Q: What does optB88-vdW//rev-vdW-DF2 give for the loss of one F atom from adsorbed AlHF₂ to the Pt(111) surface, leaving AlHF* and F* (remark: this method puts whole depositions too far uphill)?
A: The reaction energy for separately adsorbed reactants and products is 1.26 eV.

Task: estimate the ωB97M-V/SMD//B3LYP-D4 result for the Si–O bond-breaking reaction between H2O and the organosilicate low-k model compound Si(CH₃)₂(OH)-OH in the aqueous phase (3 further explicit waters, in pure water, associative path) (remark: this method missed its lab check).
Answer: relative free energy of the product complex (PC) at 25 °C, with the sum of the isolated reactants set to zero 12.7 kJ mol⁻¹